Compound; Symmetry; Case; Method; Remark; Mean density of states in a window of roughly ±0.2 eV centred on EF [states/eV per atom]
Cu-Sn compound CuSn2; Pnma, No. 62; (001) face, 11.7 Å thick; SG4; doubtful; 0.522